DFT-PBEsol gives Pca2₁ HfO2 with 3.12% Ce on the cation sites (stress-free, one quasi-random Hf31CeO64 cell, uniform polarization reversal through the tetragonal structure) (remark: the same calculation in r2SCAN+rVV10 missed its lab check; real films switch at far lower fields) an Ec (intrinsic, max. path slope, forward) of 16.8 MV/cm and a homogeneous-switching coercive field from the path's steepest slope, backward of 17.1 MV/cm.
DFT (LDA) gives polar orthorhombic (Pca21) HfO2 with Si on 6.25% of the cation sites and uncompensated vacancies on 1.56% of the O sites (stress-free, one quasi-random Hf30Si2O63 cell, uniform polarization reversal with oxygen crossing the cation planes, through Pbcm) (remark: the same calculation in r2SCAN+rVV10 missed its lab check; real films switch at far lower fields) an Ec (intrinsic, max. path slope, forward) of 23.5 MV/cm and a homogeneous-switching coercive field from the path's steepest slope, backward of 18.7 MV/cm.
r2SCAN+rVV10 gives wurtzite Zn0.67Mg0.33O with Na on 4.17% of the cation sites and compensating vacancies on 2.08% of the O sites (stress-free, one quasi-random Zn30Mg16Na2O47 cell, uniform polarization reversal through the layered hexagonal structure) (remark: this method missed its lab check; real films switch at far lower fields) an Ec (intrinsic, max. path slope, forward) of 10.1 MV/cm and a homogeneous-switching coercive field from the path's steepest slope, backward of 10.1 MV/cm.
DFT (LDA) predicts that wurtzite-structure AlN containing 8.33 at.% zinc and 8.33 at.% silicon relative to total cations ((0001) film at -2% biaxial strain, one quasi-random Al40Zn4Si4N48 cell, uniform polarization reversal through the layered hexagonal structure) (remark: the same calculation in r2SCAN+rVV10 missed its lab check; real films switch at far lower fields) has an Ec (intrinsic, max. path slope, forward) of 46.7 MV/cm and a homogeneous-switching coercive field from the path's steepest slope, backward of 46.8 MV/cm.